PET-OMat-S (machine-learned potential) run on Ta3Mo4 (R3m, No. 160) finished: Debye temperature derived from elastic moduli = 320.5 K
LDA run on VMnCoPt (Pmmm, No. 47) finished: Debye temperature derived from elastic moduli = 531.0 K
SevenNet-0 (machine-learned potential) run on VPd2Au (R-3m, No. 166) finished: Debye temperature derived from elastic moduli = 226.1 K
HSE06 run on TaCu3 (P-6m2, No. 187) finished: Debye temperature derived from elastic moduli = 267.1 K
r2SCAN run on SrIn2CdCl6 (R3) finished: Debye temperature derived from elastic moduli = 120.5 K
PBEsol run on Hf4N3 (C2/m, No. 12) finished: Debye temperature derived from elastic moduli = 426.6 K
PBEsol run on Cu2ZnPbS2Se2 (Fmm2, No. 42) finished: Debye temperature derived from elastic moduli = 229.9 K
SevenNet-l3i5 (machine-learned potential) run on B4P3Sb (Amm2) finished: Debye temperature derived from elastic moduli = 673.7 K